{"compound": "(001) B20 FeSi surface", "system": "4.4 Å thick film", "method": "HSE06", "remark": "doubtful", "electron affinity χ [eV]": 4.01}
{"compound": "CoNiSnSi", "space_group": "P4mm", "system": "(110) surface, 6.8 Å film", "method": "LDA", "workfunction [eV]": 4.73}
{"compound": "NbTiZr2Si4", "space_group": "#6", "method": "PET-MAD-S 1.6 (machine-learned potential)", "mean atomic volume [Å3/atom]": 16.3}
{"compound": "SnGe3Te4", "space_group": "Cm", "system": "(010) surface, 4.2 Å film", "method": "PBEsol", "mean nearest-neighbour (NN) spacing [Å]": 2.786, "distance between the top and bottom atomic planes of the slab [Å]": 2.313, "shortest interatomic contact [Å]": 2.761}
{"compound": "InScN2", "space_group": "#156", "method": "PET-MAD-S 1.6 (machine-learned potential)", "stiffness matrix element C44 [GPa]": 53.78, "ν_VRH": 0.340, "polycrystalline P-wave velocity [km/s]": 6.131, "transverse sound velocity v_t of the polycrystalline aggregate [km/s]": 3.017, "Debye temperature (elastic) [K]": 409.3}
{"compound": "HgZn2Se3", "space_group": "Imm2", "system": "(100) surface, 4.1 Å film", "method": "PBEsol", "VBM depth below vacuum [eV]": 5.64}
{"compound": "TiSiO4", "space_group": "Cmmm", "system": "(100) surface, 9.4 Å film", "method": "SevenNet-l3i5 (machine-learned potential)", "surface formation energy [J/m^2]": 0.74}
{"compound": "LiGaS2", "space_group": "P3m1", "system": "(11-20) surface, 7.6 Å film", "method": "LDA", "remark": "doubtful: it includes the strain energy of another functional's geometry", "surface formation energy [J/m^2]": 0.44}